non-crystalline InGaZnO4 formed by cooling at 270 kelvin per picosecond, Ga atom (bonded to 4 O at 1.83 to 1.92 Å), defect-free, quenched sample 1 by DFT (r2SCAN) (remark: such values missed their lab check; a learned potential made the glass) => ⁷¹Ga quadrupolar coupling constant C_Q 10.4 MHz, asymmetry ηQ of the quadrupole coupling tensor 0.66